First-principles data

Compound  Space group  Case  Theory  Density of states within about 0.4 eV of the Fermi energy [states/eV per atom]
Al2CuAg2  R3m  Ni_Cu defect, 1 in 7  PBEsol  0.314
Ta2Si  I4/mcm  Cd_Si defect, 1 in 8  HSE06  0.445
SnGeSi4  P3m1  -  SG4  0.103
ZnAu2Sc  Fm-3m  Nb_Sc defect, 25% Nb  LDA  0.464